First-principles data

[DFT-HSE06] monoclinic SnRhTe(100) slab (P21/c), 11.8 Å film: E_vac − E_CBM = 4.8 eV
[HSE06+D3(BJ)] monoclinic PtSnVS6 (Cm), atomically thin sheet, 2 layers (remark: doubtful): E_vac − E_CBM = 6.3 eV
[rVV10] monoclinic VMgI4 (P2/m), atomically thin sheet, 1 layer: E_vac − E_CBM = 3.5 eV
[DFT-PBEsol] monoclinic Ta2Ba2O7(110) slab (C2/m), 18.6 Å film: E_vac − E_CBM = 2.2 eV
[DFT (LDA)] tetragonal Al2CO(110) slab (I-42d), 7.8 Å film: E_vac − E_CBM = 4.1 eV
[HSE12] MnInI3, (110)-oriented film, about 8 Å thick (on the ordered crystal's own axes) (remark: not the ground state): E_vac − E_CBM = 3.3 eV
[DFT-HSE06] SnHfS4, P dopant on a S site (next to 1 Hf and 2 Sn) in a sheet, 6.25% P (remark: doubtful): E_vac − E_CBM = 5.6 eV
[HSE06+D3(BJ)] rhombohedral UO2F2 (R-3m), atomically thin sheet, 3 layers: E_vac − E_CBM = 5.3 eV
[DFT-PBEsol] BaSrTe2 (P4/mmm), (110) surface, 6.8 Å film: E_vac − E_CBM = 2.7 eV
[DFT-HSE06] L-Mg2NF(001) slab, 10.0 Å film: E_vac − E_CBM = 1.7 eV
[DFT-PBEsol] tetragonal B4CO4(110) slab (I-4), 16.1 Å film: E_vac − E_CBM = 3.0 eV
[r²SCAN+D3(BJ)] monoclinic GaIn3Se3S (Pm), atomically thin sheet, 2 layers (remark: doubtful): E_vac − E_CBM = 4.2 eV
[DFT-r2SCAN] Cd4HgTe5 (I-4m2), (100) surface, 9.2 Å film: E_vac − E_CBM = 3.9 eV
[DFT (LDA)] CaPb4S5 (Immm), (010) surface, 8.8 Å film: E_vac − E_CBM = 3.6 eV
[DFT-r2SCAN] Sr2ScO3Cl (P4/nmm), (100) surface, 8.1 Å film: E_vac − E_CBM = 1.3 eV
[DFT-HSE06] monoclinic ZnLiNaSe2(010) slab (C2/m), 4.0 Å film: E_vac − E_CBM = 2.4 eV
[DFT-PBEsol] orthorhombic Cd3Se2Te(010) slab (Fdd2), 19.8 Å film: E_vac − E_CBM = 4.6 eV
[rVV10] rhombohedral In2S2Se (R-3m), atomically thin sheet, 2 layers (remark: doubtful: the cells may differ in a second way, such as a distortion that only some of them made, so their differences needn't come from the stated change): E_vac − E_CBM = 5.7 eV
[DFT-HSE06] tetragonal VTa2O6(100) slab (P42/mnm), 9.5 Å film (remark: not the ground state): E_vac − E_CBM = 4.7 eV
[r²SCAN+D3(BJ)] Pt2STe3 (C2/m), sheet, 2 layers: E_vac − E_CBM = 4.6 eV
[DFT-r2SCAN] monoclinic Al2CaO4(010) slab (P21/m), 5.7 Å film: E_vac − E_CBM = 1.2 eV
[vdW-DF3-opt2] tetragonal In2CuAgS4(100) slab (I-42m), 14.1 Å film: E_vac − E_CBM = 5.7 eV
[DFT-PBEsol] Pb3SnS2Se2 (P4/mmm), (110) surface, 8.9 Å film: E_vac − E_CBM = 3.8 eV
[DFT-r2SCAN] monoclinic Nb2CaO6(010) slab (C2/m), 5.7 Å film: E_vac − E_CBM = 2.9 eV
[HISS] tetragonal ZnAcPO(100) slab (P4/nmm), 10.2 Å film: E_vac − E_CBM = 2.4 eV
[HISS+SOC] hexagonal La2O3 (P-3m1), (10-11) surface, 11.8 Å film: E_vac − E_CBM = 0.9 eV; vs experiment: La2O3 (P-3m1): electron affinity 1.9 eV
[DFT-HSE06] Y4CSn2 (I4/mmm), (100) surface, 4.7 Å film: E_vac − E_CBM = 2.6 eV
[DFT-r2SCAN] rhombohedral TlKI2(11-20) slab (R-3m), 7.4 Å film: E_vac − E_CBM = 2.3 eV
[optPBE-vdW] Cd5OS4 (I-4m2), (100) surface, 8.1 Å film (remark: doubtful: the cells may differ in a second way, such as a distortion that only some of them made, so their differences needn't come from the stated change): E_vac − E_CBM = 4.8 eV
[DFT-PBEsol] 4H-Ge(10-11) slab, 10.9 Å film, hydrogen-capped: E_vac − E_CBM = 3.7 eV
[DFT-HSE06] monoclinic PdCsBr3(010) slab (C2/m), 21.4 Å film: E_vac − E_CBM = 4.4 eV
[DFT (LDA)] rhombohedral SnSi8C(11-20) slab (R3m), 3.8 Å film: E_vac − E_CBM = 4.5 eV